Simulation summary

With PET-MAD-S 1.6 (machine-learned potential), we obtain for orthorhombic Ti₂NbN₃ in Immm, No. 71 (+2% biaxial strain in the (100) plane, other dimensions held) a strain energy of 14.66 meV per atom and a mean biaxial stress (tension positive) of 11.18 GPa.
With GFN1-xTB (tight binding), we obtain for monoclinic Sn₂GeSi₅ in Pm, No. 6 (+4.5% biaxial strain in the (100) plane, other dimensions held) a strain energy of 44.74 meV per atom and a mean biaxial stress (tension positive) of 5.775 GPa.
With DFT (PBEsol), we obtain for calcite-type indium borate (-1.5% biaxial strain in the (0001) plane, other dimensions held) a strain energy of 7.618 meV per atom and a mean biaxial stress (tension positive) of -7.420 GPa.
With rigid-ion Morse (force field), we obtain for rutile tin dioxide in P4₂/mnm, No. 136 (-1.5% uniaxial strain along [001]) a strain energy of 3.039 meV per atom and a σ_uniaxial (tensile > 0) of -5.441 GPa.
Calculations on cubic Li₂PdIn in F-43m, No. 216 (+1.5% uniaxial strain along [111]) with PET-MAD-S 1.6 (machine-learned potential) yield a strain energy of 0.822 meV per atom and a σ_uniaxial (tensile > 0) of 1.133 GPa.
Calculations on high quartz (silica) (-2.25% uniaxial strain along [0001]) with BKS (force field) yield a strain energy of 2.168 meV per atom and a σ_uniaxial (tensile > 0) of -2.163 GPa.
Calculations on a two-dimensional structure of Mo₂SSe₃ (+1.6% uniaxial strain along a shortest lattice vector) with GFN1-xTB (tight binding) yield a strain energy of 1.857 meV per atom and an in-plane uniaxial stress (+ tensile, − compressive) of 1.129 N/m.
Calculations on tetragonal InAgTe₂ in P-42₁m, No. 113 (+3% biaxial strain in the (100) plane) with DFT (r2SCAN) yield a strain energy of 8.400 meV per atom and a mean biaxial stress (tension positive) of 1.500 GPa.